DFT results

Formula	Space group	System	Functional	Remark	Result
InP	F-43m	Y on In's site at the coherent twin boundary on (111), a rotation twin, charge 0, relative to its site in the bulk	HSE06 on r²SCAN geometries (VASP)	not checked against measurements	relative defect energy ΔE at a hexagonal (h) site 1.3 Å from the fault mid-plane towards the anion-polar face -0.042 eV; relative energy of the site with local cubic stacking 2.1 Å from the fault midplane on the cation-face side -0.049 eV
cubic Ag	Fm-3m	La_Ag at the (111) intrinsic stacking fault, vs. its position in the bulk host	r²SCAN (VASP)	not checked against measurements	site energy at 1.2 Å from the fault center (hexagonal stacking) -0.038 eV; segregation energy in a cubic-stacked layer 3.6 Å from the fault centre -0.018 eV; segregation energy in a cubic-stacked layer 5.9 Å from the fault centre 0.004 eV; segregation energy in a cubic-stacked layer 10.7 Å from the fault centre 0.000 eV
Al3Sc	Pm-3m	Ge on Sc's site at the coherent twin boundary on (111), a mirror twin, relative to its site in the bulk	RPBE on rescaled r²SCAN geometries (VASP)	not checked against measurements; the reference site may not be converged	E_seg (0.0 Å from the fault midplane, coordinated by 12 Al) -0.126 eV; E_seg (2.3 Å from the fault midplane, coordinated by 12 Al) -0.139 eV
InSb	F-43m	Mg on In's site at the intrinsic stacking fault on (111), charge -1, relative to its site in the bulk on the polar fault's lower-energy side	PBEsol on rescaled r²SCAN geometries (VASP)	not checked against measurements; uncertain by about 0.005 eV from the potential step across the fault	E_site at d = 0.5 Å from the fault center (cation-face side, hexagonal layer) -0.002 eV; relative defect energy ΔE at a hexagonal (h) site 3.3 Å from the fault mid-plane towards the anion-polar face -0.011 eV
hexagonal SiC	P6_3mc	Na_i at a (4,1)-type SF on the (0001) plane, 4H polytype, Zhdanov notation read toward the Si face, charge state +1, relative to its most stable bulk site on the lower-energy side of the polar fault	PBEsol on rescaled r²SCAN geometries (VASP)	not checked against measurements; uncertain by about 0.005 eV from the potential step across the fault	E_site (0.9 Å from the fault midplane toward the anion face, neighbors: 4 C) 1.387 eV; E_site (3.7 Å from the fault midplane toward the cation face, neighbors: 3 C + 3 Si) 0.114 eV
cubic Ru	Fm-3m	Sb_Ru at the (111) intrinsic stacking fault, vs. its position in the bulk host	PBEsol on rescaled r²SCAN geometries (VASP)	not checked against measurements; the reference site may not be converged	site energy at 1.1 Å from the fault center (hexagonal stacking) 0.762 eV; segregation energy in a cubic-stacked layer 3.2 Å from the fault centre 0.240 eV; segregation energy in a cubic-stacked layer 5.4 Å from the fault centre -0.053 eV
cubic GaAs	F-43m	O_As at the (111) intrinsic stacking fault, q = +1, with respect to the same defect in the bulk on the polar fault's low-energy side	r²SCAN (VASP)	not checked against measurements; uncertain by about 0.005 eV from the potential step across the fault	relative defect energy ΔE at a hexagonal (h) site 0.4 Å from the fault mid-plane towards the anion-polar face -0.031 eV; E_site at d = 2.9 Å from the fault center (cation-face side, hexagonal layer) -0.032 eV; relative energy of the site in a cubic-stacked layer 3.7 Å from the fault centre towards the anion-terminated face 0.012 eV; relative energy of the site in a cubic-stacked layer 10.2 Å from the fault centre towards the anion-terminated face 0.003 eV
cubic GaP	F-43m	substitutional Se on the P sublattice at an anti-phase boundary on (110), after lateral translation from the ideal structure, q = +1, ΔE = E(defect at fault) − E(defect in bulk)	HSE06 on r²SCAN geometries (VASP)	not checked against measurements	E_seg (1.0 Å from the fault midplane, coordinated by 1 P + 3 Ga) 0.523 eV; E_seg (2.9 Å from the fault midplane, coordinated by 4 Ga) -0.010 eV
Ge	P63/mmc	N on Ge's site at the I3 (T2) stacking fault on (0001), charge +1, relative to its site in the bulk	PBEsol on rescaled r²SCAN geometries (VASP)	not checked against measurements; the charge may not stay on the guest	site energy at 1.2 Å from the fault center (hexagonal stacking) -0.009 eV; segregation energy in a cubic-stacked layer 2.1 Å from the fault centre -0.007 eV; segregation energy in a cubic-stacked layer 4.5 Å from the fault centre -0.002 eV
Si	P63/mmc	In on Si's site at the I3 (T2) stacking fault on (0001), charge -1, relative to its site in the bulk	r²SCAN (VASP)	not checked against measurements	site energy at 1.2 Å from the fault center (hexagonal stacking) 0.026 eV; segregation energy in a cubic-stacked layer 2.0 Å from the fault centre 0.067 eV; segregation energy in a cubic-stacked layer 4.3 Å from the fault centre 0.068 eV; site energy at 5.1 Å from the fault center (hexagonal stacking) 0.035 eV; site energy at 13.8 Å from the fault center (hexagonal stacking) -0.001 eV
cubic AlP	F-43m	C_Al at the (111) intrinsic stacking fault, q = +1, with respect to the same defect in the bulk on the polar fault's low-energy side	PBEsol on rescaled r²SCAN geometries (VASP)	not checked against measurements; uncertain by about 0.005 eV from the potential step across the fault	E_site at d = 0.4 Å from the fault center (cation-face side, hexagonal layer) 0.040 eV; relative defect energy ΔE at a hexagonal (h) site 2.8 Å from the fault mid-plane towards the anion-polar face 0.115 eV; relative energy of the site with local cubic stacking 3.6 Å from the fault midplane on the cation-face side -0.022 eV
InAs	F-43m	Zn on In's site at the intrinsic stacking fault on (111), charge -1, relative to its site in the bulk on the polar fault's lower-energy side	r²SCAN (VASP)	not checked against measurements; uncertain by about 0.005 eV from the potential step across the fault	E_site at d = 0.4 Å from the fault center (cation-face side, hexagonal layer) 0.045 eV; relative defect energy ΔE at a hexagonal (h) site 3.1 Å from the fault mid-plane towards the anion-polar face 0.022 eV; relative energy of the site with local cubic stacking 4.0 Å from the fault midplane on the cation-face side 0.038 eV; relative energy of the site with local cubic stacking 11.1 Å from the fault midplane on the cation-face side 0.028 eV
Cu	Fm-3m	solute Mo on the (111) surface, unreconstructed, with the A step (close-packed, with a square microfacet), on the vicinal (557) surface with terraces 12.4 Å wide, one Mo per 7.6 Å of step, relative to Mo in place of a top-layer Cu atom in the terrace's middle	RPBE on rescaled PBEsol geometries	not checked against measurements; relaxed with another moment than this method's	site energy for substitution of a step-edge Cu atom 0.35 eV; site energy for substitution of a top-layer Cu atom at the foot of the step -0.19 eV; energy of the adatom site at the step, with the extra Cu atom at its bulk chemical potential 0.77 eV; site energy of the solute adsorbed on the terrace, with a bulk reservoir for the extra copper atom 1.49 eV
cubic GaSb	F-43m	interstitial sodium at a (110) antiphase domain boundary, charge q = +1, vs. its ground-state bulk site	r²SCAN (VASP)	not checked against measurements	E_seg (7.6 Å from the fault midplane, coordinated by 4 Sb) 0.305 eV
cubic AlN	F-43m	He in an interstitial site at the intrinsic (111) stacking fault, charge q = 0, vs. its ground-state bulk site	r²SCAN (VASP)	not checked against measurements	E_site (1.1 Å from the fault midplane toward the cation face, neighbors: 3 Al + 3 N) -0.309 eV; E_site (1.4 Å from the fault midplane toward the anion face, neighbors: 3 Al + 3 N) -0.317 eV; E_site (4.1 Å from the fault midplane toward the anion face, neighbors: 4 Al) 0.004 eV; site energy at 13.5 Å from the fault center toward the cation face, next to 4 Al 0.000 eV; E_site (13.5 Å from the fault midplane toward the anion face, neighbors: 4 N) 0.891 eV
cubic Al	Fm-3m	Sb solute atom at an Al lattice site, coherent TB on (111),, vs. its position in the bulk host	PBEsol on rescaled r²SCAN geometries (VASP)	not checked against measurements	site energy at 0.0 Å from the fault center (hexagonal stacking) -0.103 eV; segregation energy in a cubic-stacked layer 2.3 Å from the fault centre -0.026 eV